First-principles data

SiGe (F-43m) with Cd on 1.56% of the Si sites (3.7×10²⁰ cm⁻³), ordered alloy, periodic array of neutral dopants, at the undoped r2SCAN lattice, site symmetry -43m; DFT (r2SCAN) (remark: not checked against measurements); mean nearest-neighbor distance of Cd 2.540 Å; displacement of Cd from the lattice site 0.00 Å; mean nearest-neighbor distance of the replaced atom in the undoped host 2.402 Å